Calculated properties

We ran hybrid DFT (HSE06) on MgZnSnO4 in Imma and found that its calculated Eg (direct) is 3.98 eV.

When Ca1 Cl4 Pb1 in C2/m is calculated with hybrid DFT (HSE06), the calculated Eg (direct) is 4.74 eV.

When Au3 Sb4 Sm3 in I-43d is calculated with hybrid DFT (HSE06) (remark: 4f levels left out), the calculated Eg (direct) is 1.08 eV and the calculated fundamental gap including spin–orbit effects is 0.81 eV.

When Ba8Bi4O17 in Cm is calculated with hybrid DFT (HSE06), the calculated Eg (direct) is 1.86 eV.